First-principles data

Within r²SCAN, PtAuZn4 (C2/m, monoclinic) is found to have a plasma frequency of 7.48 eV, a rms Fermi velocity of 10.5 ×10⁵ m/s, a resistivity times mean free path of 9.83 ×10⁻¹⁶ Ω m², a lowest plasma frequency of 6.57 eV, a highest plasma frequency of 8.21 eV and a resistivity times mean free path along best axis of 8.56 ×10⁻¹⁶ Ω m².
Within r²SCAN, BaCa2Si2 (P21/m, monoclinic) is found to have a plasma frequency of 1.31 eV, a rms Fermi velocity of 2.59 ×10⁵ m/s, a resistivity times mean free path of 98.8 ×10⁻¹⁶ Ω m², a lowest plasma frequency of 0.53 eV, a highest plasma frequency of 2.09 eV and a resistivity times mean free path along best axis of 44.2 ×10⁻¹⁶ Ω m².